Computed values

According to r2SCAN, La₂AlInO₆ (lanthanum aluminum indium oxide) [P2₁/c] has a lowest ω_opt(Γ) (< 0 if imaginary) of 88.26 cm⁻¹, a mean clamped-ion dielectric constant of 4.382 and a static refractive index n(0) averaged over directions of 2.093.
According to PET-OMat-S (machine-learned potential), Zn4SSeTe2 [R3m] has a volume per atom of 25.7 Å³ per atom.
According to rVV10, SnGeO2 [P4/nmm] (+2% uniaxial strain along [100], other dimensions held) has a strain energy of 1.944 meV atom⁻¹ and a uniaxial stress (+ tensile, − compressive) of 1.820 GPa.
At the r2SCAN level, In₄GaP₃Sb₂ [R3m] (-0.8% biaxial strain in the (11-20) plane) (remark: without LO-TO splitting) shows a highest phonon wavenumber at q = 0 (without LO–TO splitting) of 325 cm⁻¹.
At the SevenNet-0+D3(BJ) (machine-learned potential) level, Cs2ThCl4I2 [C2/m] shows a volume per atom of 38.2 Å³ per atom.
According to PBEsol, BaY₃Pd intermetallic [Pm-3m] has a Hill-averaged shear modulus GH of 20.20 GPa, an isotropic Young's modulus in the Voigt–Reuss–Hill (VRH) scheme of 52.67 GPa, an elastic modulus C11 of 78.64 GPa, an elastic modulus C12 of 27.87 GPa, an elastic modulus C44 of 17.32 GPa and an isotropically averaged Drude plasma energy of 2.417 eV.
At the EAM (force field) level, Ta₃Mo₄ intermetallic [R-3m] shows a compression modulus of 228 GPa.
According to HSEsol, MnCu₂Ga intermetallic [Fm-3m] has a volume per atom of 13.1 Å³ per atom.
According to AM05, TaHfMo₄ intermetallic [P-3m1] (remark: doubtful: it includes the strain energy of another functional's geometry) has a formation energy from the elements of -0.04 eV atom⁻¹.
At the PET-OMat-S (machine-learned potential) level, Pt₅Cu intermetallic [P4/mmm] shows a formation energy from the elements of -0.05 eV atom⁻¹.
At the PBEsol level, SrPd2Sb [R-3m] shows a volume per atom of 23.2 Å³ per atom.
At the PET-OMAD-S (machine-learned potential) level, Ca₃MgTe₄ (calcium magnesium telluride) [Pm-3m] shows a compression modulus of 37 GPa.